N12 gives W substituting for Cr in ScCrO4 (space group I41/amd) (1 in 6) a density of states within about 0.4 eV of the Fermi energy of 0.327 states/eV per atom, a degree of spin polarisation around EF of 93.64 %, a total spin magnetic moment of the cell of 6 μB and a largest single-site spin moment (m_max) of 1.209 μB.
PBEsol predicts that the neutral O interstitial in In₈ZnMg₂ (space group P4/mmm) (33-atom cell) has a density of states within about 0.4 eV of the Fermi energy of 0.407 states/eV per atom.
PBEsol gives a neutral Ti vacancy defect (site 2 of 2) in Ti₃Zr₂HfN₆ (space group P2/m) (24-atom cell) a density of states within about 0.4 eV of the Fermi energy of 0.334 states/eV per atom.
r2SCAN predicts that Mo substituting for Hf in HfTiGe (space group P31m) (1 in 9) has a density of states within about 0.4 eV of the Fermi energy of 0.478 states/eV per atom.